Simulation summary

isotropic Eliashberg theory in PBEsol run on Zr4CuGe (I422) finished: T_c (isotropic Migdal–Eliashberg) = 3.8 K